Computed values

Within r²SCAN, the LaNiGe<sub>3</sub> (110) surface in I4mm (without spin polarization) is found to have a work function of 3.94 eV.
Within r²SCAN, the (201) surface of Pd5B2 in C2/c is found to have a work function of 4.80 eV.
Within r²SCAN, the (210) surface of Sc2Pt in Pnma is found to have a work function of 3.73 eV.
the VCoNi<sub>2</sub> (001) surface in Cmcm was studied in r²SCAN, where its work function equals 5.03 eV.